* α-quartz SiO2 (P3221), Ga on Si's site next to P on Si's site, charge +1, spin 1/2, about C1 symmetry, nucleus: Ga with 4 O at 1.75 to 1.92 Å, part of the defect, 1.92 Å from the atom with the most spin: DD-PBE0 on HSE06 geometries (remark: HSE06, which gave the structure, may spread the hole too far; the isotropic part lacks core polarization) isotropic hf interaction constant a of ⁶⁹Ga -71.3 MHz, b(⁶⁹Ga) (axial hf term, A∥ = a + 2b) 0.96 MHz
* hydrogen-passivated Si(100)-2×1 surface with one hydrogen atom on each dimer atom, etch step (*Si)2(*SiH)SiH + CF3(g) → (*Si)2(*SiH)Si• + CHF3(g) (CF3• taking H), supercell cross-section 1.18 nm²: HSE06-D3(BJ)//r2SCAN+rVV10 (remark: this method missed its lab check on barriers; semilocal DFT tends to lower or remove radicals' barriers) activation barrier relative to the adsorbed reactants 0.06 eV, ΔETS vs. isolated reactants -0.08 eV, reverse barrier from the adsorbed products 1.34 eV, effective barrier (largest energy rise from an earlier to a later state along the pathway, including desorption) 0.17 eV
* substitutional fluorine impurity (F_O) in an amorphous oxide of Ga and Zn in the atomic ratio 5:1, in place of an O atom that had three Ga neighbors at 1.84, 1.88 and 1.90 Å, Fermi level at the bottom of the conduction band, with 1/2 F2 and 1/2 O2 as references: HSE06 (relaxed in HSE06) (remark: a learned potential made the glass; not checked against measurements; one site in one model; includes a lasting rearrangement of the glass) E_f (q = -1) 0.33 eV
* cubic ruthenium (Ru) (No. 225), under equibiaxial tensile strain in the (110) plane, relaxed along the normal: r2SCAN (remark: past the first instability in r2SCAN) change in volume when biaxially strained by 15% 22.8 %, change in volume when biaxially strained by 16% 23.6 %